the reaction Cu(CH3CH(CH2)CH3)* → Cu(CH3C(CH2)CH3)* + H* on Al-terminated θ-CuAl2(001) was studied in rev-vdW-DF2 (remark: this method puts whole depositions too far uphill), where its ΔE_rxn (species adsorbed separately) equals 0.16 eV.